Calculations on a Ruᵢ center in orthorhombic diantimony triselenide with HSE06 yield a shortest Ru–Sb separation, defect charge +3 of 2.50 angstrom, a shortest Ru–Sb separation, defect charge +2 of 2.48 angstrom and a shortest Ru–Se separation, defect charge -2 of 2.52 angstrom.